DFT results

B27 TiSi (001), film thickness 7.5 Å | PBEsol | WF 4.1 eV
CSi4 (010) in C2/m, film thickness 5.2 Å | PBE | WF 4.5 eV
ordered TaW0.5Mo0.5 (010) in Immm, film thickness 6.9 Å | PBEsol | WF 4.9 eV
Mo3CrN4 (10-10) in P-3m1, film thickness 9.8 Å | PBE (remark: doubtful) | WF 4.7 eV
Sc2ZnAl (110) in Fm-3m, film thickness 4.7 Å | PBEsol | WF 3.6 eV
L10 CoPt (110), film thickness 11.4 Å | PBE | WF 5.1 eV
La2Sb (100) in I4/mmm, film thickness 9.1 Å | PBE | WF 2.0 eV
HfTaS2Te2 in P2/m, two-dimensional (2D) nanosheet, 1L | LDA | WF 4.9 eV
AlB2-type VB2 (11-20), film thickness 7.5 Å | PBE | WF 5.2 eV [experimental value: VB2 (P6/mmm): work function = 4.03 eV (298 K)]
AuGa in Pnma, (001) surface, 12.9 Å film | PBE | WF 4.3 eV
CoAl, (110)-oriented slab, thickness t ≈ 10 Å | PBE | WF 4.9 eV
TaNbN2 in P-6m2, (11-20) surface, 7.4 Å film | PBEsol | WF 3.9 eV